[transition-state theory on optB88-vdW//r2SCAN+rVV10] bare Cu(111), reaction [C2H3O2]* + Zr(NMe2)4 → NMe2* + [C2H3O2]Zr(NMe2)3* (Zr(NMe2)4 = tetrakis(dimethylamido)zirconium) at a full inhibitor layer of acetic acid (bound by AcOH → C2H3O2* + ½ H2; 6.7 per nm²), less one molecule per cell,, 1.48 nm² cell, gas at 10 Pa (remark: not checked against measurements; from a constrained structure, not a true saddle; the top may be a constrained point on the way into the layer; with estimated vibrations): log10(k/s⁻¹) from the adsorbed state at 250 °C = 5.5
[transition-state theory on rev-vdW-DF2//r2SCAN+rVV10] methylated amorphous SiO2 with 2.8 Si-CH3/nm² and 1.4 OH/nm² (model of SiOCH), reaction [CHO2]* + Ru(tmm)(CO)3 → [CHO2]Ru(tmm)(CO)2* + CO (Ru(tmm)(CO)3 = tricarbonyl(trimethylenemethane)ruthenium) at a full inhibitor layer of HCOOH (bound by HCOOH + OH* → CHO2* + H2O; 1.4 per nm²), less one molecule per cell,, in-plane cell area 1.45 nm², pressure of the gas 10 Pa (remark: not checked against measurements; from a constrained structure, not a true saddle; one patch of a glass that a learned potential made; the slab may have a lower form; with estimated vibrations): log10(k/s⁻¹) from the adsorbed state at 250 °C = -5.0
[transition-state theory on rev-vdW-DF2//r2SCAN+rVV10] amorphous TiO2 with 4.1 OH per nm², reaction [C5H7O2]* + HfCl4 → Cl* + [C5H7O2]HfCl3* at a full inhibitor layer of acetylacetone (enol) (bound by Hacac + OH* → C5H7O2* + H2O; 2.0 per nm²), less one molecule per cell,, 1.46 nm² cell, gas at 10 Pa (remark: not checked against measurements; from a constrained structure, not a true saddle; one patch of a glass that a learned potential made; with estimated vibrations): log10(k/s⁻¹) from the adsorbed state at 250 °C = 7.4
[transition-state theory on HSE06-D3(BJ)//r2SCAN+rVV10] a-Al2O3 (7.2 OH/nm²), reaction [C5H7O2]* + WCl5 → Cl* + [C5H7O2]WCl4 at a full inhibitor layer of acetylacetone (enol) (bound by Hacac + OH* → C5H7O2* + H2O; 3.6 per nm²), in-plane cell area 1.11 nm², pressure of the gas 10 Pa (remark: not checked against measurements; from a constrained structure, not a true saddle; one patch of a glass that a learned potential made; the slab has a lower form; the true top may be higher; with estimated vibrations): log10(k/s⁻¹) from the adsorbed state at 400 °C = -11.2
[transition-state theory on optB88-vdW//r2SCAN+rVV10] a-HfO2 (6.7 OH/nm²), reaction O-[C4H12NSi]* + Hf(OtBu)4 → O-Hf(OtBu)3* + [C4H12NSi]OtBu (Hf(OtBu)4 = tetrakis(tert-butoxo)hafnium) at a full inhibitor layer of bis(dimethylamino)dimethylsilane (bound by SiMe2(NMe2)2 + H* → SiC4H12N* + C2H7N; 1.7 per nm²), less one molecule per cell,, in-plane cell area 1.19 nm², pressure of the gas 10 Pa (remark: not checked against measurements; crowded by its periodic images; from a constrained structure, not a true saddle; one patch of a glass that a learned potential made; with estimated vibrations): log10(k/s⁻¹) from the adsorbed state at 250 °C = -3.8
[transition-state theory on HSE06-D3(BJ)//r2SCAN+rVV10] amorphous Si3N4 with 4.3 NH2 and 4.3 NH per nm², reaction N-H* + HfCl4 → N-HfCl3* + HCl at a full inhibitor layer of 1,2-ethanedithiol (bound by ethanedithiol + NH2* → C2H5S2* + NH3; 3.4 per nm²), less one molecule per cell,, 1.16 nm² cell, gas at 10 Pa (remark: not checked against measurements; a lower path may exist; an unconfirmed saddle; its edge-sharing tetrahedra may be unusually reactive; one patch of a glass that a learned potential made; the reference layer relaxed to a lower form; the slab has a lower form; with estimated vibrations): log10(k/s⁻¹) from the adsorbed state at 250 °C = -4.1
[transition-state theory on rev-vdW-DF2//r2SCAN+rVV10] bare W(110), reaction [I]* + Hf(NMe2)4 → NMe2* + [I]Hf(NMe2)3 (Hf(NMe2)4 = tetrakis(dimethylamido)hafnium) at a full inhibitor layer of iodoethane (bound by EtI → C2H4* + I* + ½ H2; 2.7 per nm²), 1.48 nm² cell, gas at 10 Pa (remark: not checked against measurements; an unconfirmed saddle; with estimated vibrations): log10(k/s⁻¹) from the adsorbed state at 250 °C = -6.6
[transition-state theory on optB88-vdW//r2SCAN+rVV10] bare Ru(0001), reaction Ru(tmm)(CO)3 → Ru(tmm)(CO)3* (between the inhibitors; Ru(tmm)(CO)3 = tricarbonyl(trimethylenemethane)ruthenium) at a full inhibitor layer of butylamine (bound by BuNH2 → C4H10N* + ½ H2; 2.5 per nm²), 1.57 nm² cell, gas at 10 Pa (remark: not checked against measurements; from a constrained structure, not a true saddle; the inhibitors move aside, over an unknown barrier; the top may be a constrained point on the way into the layer; with estimated vibrations): log10(k/s⁻¹) from the adsorbed state at 250 °C = 1.0
[transition-state theory on optB88-vdW//r2SCAN+rVV10] clean (110) facet of Mo, reaction [C5H4N]* + Ru(tmm)(CO)3 → [C5H4N]Ru(tmm)(CO)2* + CO (Ru(tmm)(CO)3 = tricarbonyl(trimethylenemethane)ruthenium) at a full inhibitor layer of pyridine (bound by pyridine → C5H4N* + ½ H2; 4.6 per nm²), in-plane cell area 1.54 nm², pressure of the gas 10 Pa (remark: not checked against measurements; from a constrained structure, not a true saddle; with estimated vibrations): log10(k/s⁻¹) from the adsorbed state at 250 °C = -34.4
[transition-state theory on rev-vdW-DF2//r2SCAN+rVV10] hydroxylated monoclinic ZrO2(-111), with 4.5 bridging OH per nm², reaction [C6H6N]* + Hf(NMe2)4 → NMe2* + [C6H6N]Hf(NMe2)3* (Hf(NMe2)4 = tetrakis(dimethylamido)hafnium) at a full inhibitor layer of aniline (bound by aniline + OH* → C6H6N* + H2O; 2.3 per nm²), 1.33 nm² cell, gas at 10 Pa (remark: not checked against measurements; from a constrained structure, not a true saddle; the top may be a constrained point on the way into the layer; with estimated vibrations): log10(k/s⁻¹) from the adsorbed state at 250 °C = 2.4